Computed values

r²SCAN+rVV10 gives Co2Mn3SiO10(OH)2(100) surface (P2/m, monoclinic) a surface energy σ of 1.34 J/m2.

r2SCAN gives Ba3Ru2P4 (C2/m) a magnetic moment of 0.00 μ_B/atom.

HSE06 predicts that Ca3CrO4 (Pmmm, orthorhombic) has a mean atomic volume of 13.2 Å³ per atom.

r2SCAN gives GeIrF8 (C2/c, monoclinic) a mean atomic volume of 12.5 Å³ per atom.